Simulation summary

NiSi2P3, (010)-oriented film, film thickness ~11 Å, plane indexed on the ordered lattice, Sb replacing the outermost P atoms; rev-vdW-DF2; E_vac − EF: 4.4 eV
trigonal Ge5Si2C (P3m1), neutral Vac_C, 32-atom host supercell, chemical potentials taken from the elemental phases; PBEsol; formation energy E_f: -2.0 eV